Simulation summary

compound  space group  case  theory  density of electronic states g(E) within roughly 0.4 eV on either side of the Fermi level [states/eV per atom]
IrCu8  I4/mmm  neutral Ir-on-Cu antisite (next to 11 Cu and 1 Ir), 27-atom cell  DFT (PBEsol)  0.569